DFT results

At the r2SCAN+rVV10 level, hexafluorobutadiene adsorbed on dried amorphous SiO2, with strained, exposed Si and 1.4 free OH per nm² (molecularly adsorbed at 0.69 per nm²) (remark: one small patch, and a learned potential made the glass; the surface is metastable, as it has a lower form; at best metastable, as a reacted form is lower in r2SCAN+rVV10) shows a length of the shortest O-H···F H-bond, measured from the surface H atom to the acceptor of 1.95 angstrom.
At the r2SCAN+rVV10 level, acetylacetone (enol) adsorbed on hydroxylated α-Al2O3(0001), with 15.3 bridging OH per nm² (molecularly adsorbed at 0.73 per nm²) shows a shortest O-H···O hydrogen bond length, from surface H to acceptor O of 2.01 angstrom.